FE Hf0.5Zr0.5O2(001) (Pca2_1) between Si-terminated CoSi2(001) plates with no voltage across them, 8 cation planes thick, ordered alloy, fluorite-type CoSi2 strained to fit the film, abrupt single-domain model, polarization counted from cubic fluorite, with 1/2 O added for each outermost cation at its top interface, polarized away from the top interface, at the interface that the polarization points toward | r²SCAN+rVV10 (remark: not checked against measurements; the electrode is strained by up to 5.1%) | number of contacts per unit area between film O and electrode Si atoms 7.6 per nm² | length of the shortest contact between oxygen in the film and silicon in the electrode 1.72 Å | avg. contact length, film O to electrode Si 1.72 Å | number of contacts per unit area between film Hf and electrode Si atoms 15.1 per nm² | length of the shortest contact between hafnium in the film and silicon in the electrode 2.85 Å | avg. contact length, film Hf to electrode Si 2.99 Å